Calculated properties

## Pt$_{2}$Al$_{3}$ (P$\bar{3}$m1), self-supporting film (orientation (01$\bar{1}$2), thickness 0.21 nm), 3-monolayer film, J ∥ [2$\bar{1}$$\bar{1}$0], 300 K
PBEsol on rescaled r2SCAN geometries results
remark: not checked against measurements
ballistic-limit G/W: 3.64 G₀/nm
Sharvin conductance per unit area: 1.34 ×10¹⁵ S/m²
(G$_{bal}$/A)/(G$_{bal}$/A)_bulk: 2.76
conductivity normalised by its bulk value at the same constant τ: 3.33

## TaN (Fm$\bar{3}$m), self-supporting film (orientation (100), thickness 2.2 nm), 10-monolayer film, J ∥ [001], 300 K
r²SCAN results
remark: not checked against measurements
ballistic-limit G/W: 25.5 G₀/nm
Sharvin conductance per unit area: 0.898 ×10¹⁵ S/m²
(G$_{bal}$/A)/(G$_{bal}$/A)_bulk: 0.604
conductivity normalised by its bulk value at the same constant τ: 0.444

## Re (P6$_{3}$/mmc), self-supporting film (orientation (10$\bar{1}$0), thickness 3.11 nm), 26 atomic layers thick, both Re surface layers 0.80 Å above the subsurface layer as cut, current in the [1$\bar{2}$10] direction at 300 K
r²SCAN results
remark: not checked against measurements
Sharvin conductance per width G$_{Sh}$/W at a Fermi-level offset of -0.2 eV: 42.5 G₀/nm
Sharvin conductance per width G$_{Sh}$/W at a Fermi-level offset of -0.1 eV: 39.0 G₀/nm
Sharvin conductance per width G$_{Sh}$/W at a Fermi-level offset of +0.1 eV: 40.1 G₀/nm
Sharvin conductance per width G$_{Sh}$/W at a Fermi-level offset of +0.2 eV: 40.5 G₀/nm

## CoSi (P2$_{1}$3), self-supporting film (orientation (100), thickness 1.75 nm), thickness: 32 atomic layers, both terminations: Co/Si, cut 0.87 Å above the next Co/Si layer, top-face adsorbate: N (ordered, 5.2 atoms/nm²), T: 300 K, current: in-plane <100> axis of higher conductance
r²SCAN results
remark: not checked against measurements; magnetic here, unlike the bulk, perhaps spuriously; functionals differ widely on its moments
ballistic-limit G/W: 3.14 G₀/nm
Sharvin conductance per unit area: 0.139 ×10¹⁵ S/m²
(G$_{bal}$/A)/(G$_{bal}$/A)_bulk: 2.11
conductivity normalised by its bulk value at the same constant τ: 2.21
percentage of ballistic conductance carried by majority-spin electrons: 58 %
ballistic conductance normalised by that of the bare film for the same transport direction: 0.712

## HfSi2 (Cmcm), free-standing 3.89 nm thick (010) film, 26 atomic layers, both faces Si-terminated and cut 2.10 Å above the next Hf layer, 300 K, current along [100]
PBEsol + non-self-consistent spin-orbit coupling on rescaled r2SCAN geometries results
remark: not checked against measurements
ballistic-limit G/W: 16.3 G₀/nm
Sharvin conductance per unit area: 0.326 ×10¹⁵ S/m²
(G$_{bal}$/A)/(G$_{bal}$/A)_bulk: 0.883
conductivity normalised by its bulk value at the same constant τ: 0.725

## Al3Hf (I4/mmm), free-standing 2.35 nm thick (112) film, D022 structure, 10 atomic layers, 300 K, current along [11-1]
PBEsol + non-self-consistent spin-orbit coupling on rescaled r2SCAN geometries results
remark: not checked against measurements
ballistic-limit G/W: 9.91 G₀/nm
Sharvin conductance per unit area: 0.327 ×10¹⁵ S/m²
(G$_{bal}$/A)/(G$_{bal}$/A)_bulk: 0.682
conductivity normalised by its bulk value at the same constant τ: 0.406

## PtAl$_{2}$ (Fm$\bar{3}$m), self-supporting film (orientation (110), thickness 1.25 nm), 6-monolayer film, J ∥ [1$\bar{1}$0], 300 K
PBEsol on rescaled r2SCAN geometries results
remark: not checked against measurements
ballistic-limit G/W: 10.4 G₀/nm
Sharvin conductance per unit area: 0.645 ×10¹⁵ S/m²
(G$_{bal}$/A)/(G$_{bal}$/A)_bulk: 0.724
conductivity normalised by its bulk value at the same constant τ: 0.525

## NbP (I4$_{1}$md), self-supporting film (orientation (112), thickness 1.09 nm), asymmetric slab of 10 atomic layers, ordered O adlayer of 3.4 atoms/nm² on the Nb-terminated top surface, T = 300 K, transport along [11$\bar{1}$]
RPBE on rescaled r2SCAN geometries results
remark: not checked against measurements
ballistic-limit G/W: 2.23 G₀/nm
Sharvin conductance per unit area: 0.157 ×10¹⁵ S/m²
(G$_{bal}$/A)/(G$_{bal}$/A)_bulk: 4.25
conductivity normalised by its bulk value at the same constant τ: 2.22

## TaAs (I4$_{1}$md), self-supporting film (orientation (001), thickness 1.17 nm), 8 atomic layers thick, inequivalent surfaces, Ta-terminated top covered by an ordered hydrogen overlayer at 8.4 atoms nm⁻², T = 300 K, current ∥ the less conductive in-plane ⟨100⟩ axis
PBEsol + non-self-consistent spin-orbit coupling on rescaled r2SCAN geometries results
remark: not checked against measurements
ballistic-limit G/W: 4.50 G₀/nm
Sharvin conductance per unit area: 0.299 ×10¹⁵ S/m²
(G$_{bal}$/A)/(G$_{bal}$/A)_bulk: 9.06
conductivity normalised by its bulk value at the same constant τ: 6.34

## AuAl$_{2}$ (Fm$\bar{3}$m), self-supporting film (orientation (100), thickness 1.1 nm), conduction along [011] at 300 K, 7 layers of atoms, each face ending in aluminum
r²SCAN results
remark: not checked against measurements
ballistic-limit G/W: 9.85 G₀/nm
Sharvin conductance per unit area: 0.693 ×10¹⁵ S/m²
(G$_{bal}$/A)/(G$_{bal}$/A)_bulk: 0.973
conductivity normalised by its bulk value at the same constant τ: 0.854

## Pt2Si (I4/mmm), free-standing 0.33 nm thick (101) film, 3 atomic layers, both faces Pt-terminated and cut 0.82 Å above the next Si layer, 300 K, current along [1-1-1]
PBEsol on rescaled r2SCAN geometries results
remark: not checked against measurements
Sharvin conductance per width G$_{Sh}$/W at a Fermi-level offset of -0.2 eV: 4.48 G₀/nm
Sharvin conductance per width G$_{Sh}$/W at a Fermi-level offset of -0.1 eV: 4.25 G₀/nm
Sharvin conductance per width G$_{Sh}$/W at a Fermi-level offset of +0.1 eV: 2.99 G₀/nm
Sharvin conductance per width G$_{Sh}$/W at a Fermi-level offset of +0.2 eV: 2.38 G₀/nm

## Cu$_{2}$Al$_{3}$ (P$\bar{3}$m1), self-supporting film (orientation (11$\bar{2}$0), thickness 0.82 nm), 4-monolayer film, J ∥ [1$\bar{1}$00], 300 K
PBEsol on rescaled r2SCAN geometries results
remark: not checked against measurements
ballistic-limit G/W: 6.34 G₀/nm
Sharvin conductance per unit area: 0.599 ×10¹⁵ S/m²
(G$_{bal}$/A)/(G$_{bal}$/A)_bulk: 1.01
conductivity normalised by its bulk value at the same constant τ: 0.835

## ZrSi$_{2}$ (Cmcm), self-supporting film (orientation (001), thickness 1.1 nm), 6-monolayer film, J ∥ [100], 300 K
RPBE on rescaled r2SCAN geometries results
remark: not checked against measurements
ballistic-limit G/W: 4.83 G₀/nm
Sharvin conductance per unit area: 0.338 ×10¹⁵ S/m²
(G$_{bal}$/A)/(G$_{bal}$/A)_bulk: 0.991
conductivity normalised by its bulk value at the same constant τ: 0.831